Simulation summary

Q: What does DD-PBE0 on HSE06 geometries give for the tungsten-lanthanum pair (W$_{Hf}$–La$_{Hf}$) in monoclinic HfO$_{2}$ (P2$_{1}$/c) (charge -2, spin 3/2, about C1 symmetry, nucleus: Hf with 7 O at 2.03 to 2.27 Å, 3.35 Å from the atom with the most spin) (remark: hardly checked against measurements for such a metal; the isotropic part lacks core polarization)?
A: The isotropic hyperfine coupling constant of ¹⁷⁷Hf is 5.86 MHz and the axial part (A∥ − A$_{iso}$)/2 of the ¹⁷⁷Hf hyperfine tensor is -0.22 MHz.

Q: What does HSE06 give for the oxygen-hafnium pair (O$_{N}$–Hf$_{Al}$) in w-AlN (charge -1, spin 1/2, about Cs symmetry, nucleus: Hf with 1 O at 2.08 Å and 4 N at 2.09 to 2.84 Å, part of the defect and with the most spin) (remark: hardly checked against measurements for such a metal; the orbital term is left out, and may be large; the isotropic part lacks core polarization)?
A: The isotropic hyperfine coupling constant of ¹⁷⁷Hf is 11.0 MHz and the axial part (A∥ − A$_{iso}$)/2 of the ¹⁷⁷Hf hyperfine tensor is -11.8 MHz.